[WC] LuSiGeNbO8 in I-4m2 (remark: doubtful: it includes the strain energy of another functional's geometry): ΔE_mix vs. I-4m2 LuSi2NbO8 and I-4m2 LuGe2NbO8 = 0.726 meV/atom